Computed values

We ran revPBE0 on Ba1 Hf1 O8 P2 (No. 164) and found that its computed E_gap is 7.0 eV.
We ran SevenNet-l3i5 (machine-learned potential) on Bi2Sn3As6 (R3m) and found that its lowest zone-center optical phonon frequency (negative if imaginary) is -34.84 cm-1.
When LaMo2Si2C (P4/mmm) (+2.4% uniaxial strain along [110]) is calculated with DFT-r2SCAN, the N(E) within ~0.2 eV of E_F is 0.428 states/eV per atom, the energy difference ΔE with respect to the unstrained lattice is 7.269 meV atom⁻¹ and the uniaxial tensile stress (negative in compression) is 5.855 GPa.
When MgCdTe2 (P-4m2) (at 1.5 GPa) is calculated with DFT-r2SCAN, the lowest zone-center optical phonon frequency (negative if imaginary) is 40.84 cm-1 and the lattice thermal conductivity parallel to c (300 K) is 4.958 W/(m·K).